Computed values

Compound  Symmetry  Case  Theory  Remark  Result  expt.
cubic perovskite magnesium metastannate  -  -  GGA-PBE  -  computed min. direct gap 1.911 eV  -
AgLa  #221  -  GGA-PBEsol  -  unit-cell edge length a 3.751 Å; volumetric mass density 7.765 g/cm³; average nearest-neighbor distance ⟨d_NN⟩ 3.248 Å  a = 3.814 Å (CsCl type, polycrystal, 298 K, X-ray diffraction)
AlInO3  #167  -  HSE  -  computed min. direct gap 3.751 eV  -
ordered Mg0.25Zn0.75O  #156  at 6 GPa  MACE-MPA-0+D3(BJ) (machine-learned potential)  -  volume 11.6 Å3/atom  -
TaMnP2  #164  -  GGA-PBE  -  volumetric mass density 8.543 g/cm³; average nearest-neighbor distance ⟨d_NN⟩ 2.400 Å; unit-cell edge length a 3.315 Å; unit-cell edge length c 6.084 Å; average of the 6 shortest interatomic distances from the Ta site 2.543 Å  -
Zn5HgTe6  #8  -  DFT-LDA  -  computed E_gap 0.96 eV  -
MoPdSi  F-43m  -  MACE-MPA-0 (machine-learned potential)  -  lowest optical-branch frequency at the BZ center (negative for an imaginary mode) 218.3 cm^-1  -
LiCNS  #186  -  DFT-LDA  -  ΔH_f -0.37 eV per atom  -
AlCdS2F  #123  -  DFT-LDA  -  bulk elastic modulus 107 GPa  -
InBN2  P-4m2  -  revPBE  -  bulk elastic modulus 192 GPa  -
Li3AgH8N4  #82  -  DFT-LDA  doubtful  harmonic mean of the directional hole effective masses 2.507 m₀  -
SnIn5  #155  -  GGA-PBE  -  mean density of states in a window of roughly ±0.2 eV centred on E_F 0.459 states/eV per atom  -
chalcopyrite copper gallium selenide  -  -  GGA-PBEsol  -  lowest optical-branch frequency at the BZ center (negative for an imaginary mode) 63.23 cm^-1  -
InAlPAs  R3m  -  GGA-PBE  -  computed E_gap 0.83 eV  -
V2Ta2Sr5O15  #164  -  PBE+U  -  magnetic moment 0.00 Bohr magnetons per atom  -
SnCd3Se3Te  #156  -  PET-OMAD-S (machine-learned potential)  -  ΔH_f -0.40 eV per atom  -
Ti2CN  #156  -1.2% uniaxial strain along [0001]  PET-OMat-S (machine-learned potential)  -  volume 9.8 Å3/atom  -
Zr3CN  #148  -  PET-OMat-S (machine-learned potential)  -  volume 15.0 Å3/atom  -
CrAuO2  R-3m  at 10 GPa  GGA-PBEsol  -  G_Hill 58.00 GPa; Young's modulus E in the Hill approximation 160.6 GPa; elastic stiffness coefficient c11 319.5 GPa; elastic stiffness coefficient c12 139.9 GPa; elastic stiffness coefficient c13 186.2 GPa; elastic stiffness coefficient c33 497.5 GPa  -
ordered AlP0.5Sb0.5  #156  -  GGA-PBE  -  computed min. direct gap 0.201 eV  -
InAlS3  R32  -  DFT-LDA  -  volume 19.1 Å3/atom  -
CsH2SbO4  #4  -0.75% biaxial strain in the (001) plane  PBE+D3  -  computed E_gap 2.80 eV  -
FePt2Ni  P4/mmm  +2% uniaxial strain along [001]  EAM (force field)  -  energy relative to the unstrained structure 1.017 meV per atom; uniaxial normal stress (compression negative) 1.365 GPa  -
FeMgK2F6  #12  -  RPBE  -  largest atomic spin magnetic moment 3.424 Bohr magnetons  -
CsRbCu2Hf2N4  I-42m  +1.5% biaxial strain in the (001) plane  GGA-PBE  -  unit-cell edge length a 5.434 Å; unit-cell edge length c 13.47 Å; volumetric mass density 6.334 g/cm³; average nearest-neighbor distance ⟨d_NN⟩ 2.303 Å; shortest Cu–X distance (X in the first shell) 2.094 Å; first-shell Cu bond distance (max.) 2.187 Å  -
Ti2VHfO8  #65  -1.6% uniaxial strain along [100]  GGA-PBEsol  doubtful  mean density of states in a window of roughly ±0.4 eV centred on E_F 0.275 states/eV per atom; spin polarisation in the vicinity of the Fermi level 90.94 %  -
SnWS4  #164  -  HSEsol  -  computed min. direct gap 1.585 eV  -
NiIrTi2Si2  #31  -1.5% biaxial strain in the (100) plane  r²SCAN  -  computed E_gap 0.00 eV  -
AgCo3InBi  P-6m2  -  PET-OMat-S (machine-learned potential)  -  volume 16.5 Å3/atom  -
GaAl5  C2/m  -  optB88-vdW  -  computed E_gap 0.00 eV  -
w-aluminum nitride  -  -  GGA-PBEsol  -  bulk elastic modulus 201 GPa  bulk modulus 194 GPa (4-coordinated)
Al2CuTi  #160  -  EAM (force field)  -  elastic stiffness coefficient c44 27.17 GPa; Voigt-Reuss-Hill Poisson ratio ν_VRH 0.334; polycrystalline longitudinal sound velocity 5.367 km/s; speed of sound (shear waves, polycrystal) 2.681 km/s; Debye temperature derived from elastic moduli 356.0 K  -